Simulation summary

formula; symmetry; method; remark; energy of formation [eV/atom]; measured
BeCa2O3; #44; RPA@r²SCAN; -; -2.83; -
PtCoSi; #216; LDA; -; -0.57; -
Mg2RuInGa2; #12; LDA; doubtful: it includes the strain energy of another functional's geometry; -0.20; -
TaSnS3Te; #156; r²SCAN+D3(BJ); -; -0.63; -
InGaAl4P2Bi4; #8; PBEsol; -; -0.05; -
ScHOSe; #11; r2SCAN; -; -2.01; -
Sc2Si; #194; r2SCAN; -; -0.61; -
Ti3Mn; Immm; r2SCAN; -; -0.08; -
Zr2ZnSi; P4/mmm; optPBE-vdW; -; -0.35; -
Cr3C; #71; r2SCAN; -; 0.25; -
Au2Ag8InSn; #8; HSE06; -; -0.03; -
WTiSi2; P21/m; HSE06; -; -0.41; -
Pt4In7Sn; #215; PET-OMAD-S (machine-learned potential); -; -0.48; -
Ti2Au2NiCuZn2; #115; LDA; doubtful: it includes the strain energy of another functional's geometry; -0.31; -
As2SSe2; #166; rVV10; -; -0.15; -
Au2HgSiS4; #121; PBEsol; -; -0.21; -
Sc2VZnN; #123; r2SCAN; -; -0.97; -
Sr2CaZn3; #123; PBEsol; -; -0.16; -
AgCoZnGa; #216; MS-PBEl; -; -0.05; -
Pb7Se5Te2; #166; PBEsol; -; -0.49; -
NbS; P-6m2; LDA; -; -1.20; -
AgHg2InSe4; #121; MS0; -; -0.32; -
Ga4PNSb2; #38; r2SCAN; -; -0.05; -
ilmenite-type magnesium metagermanate; -; r2SCAN; -; -2.34; MgGeO3 (phase not stated): formation enthalpy = -1208.3 kJ/mol (298 K)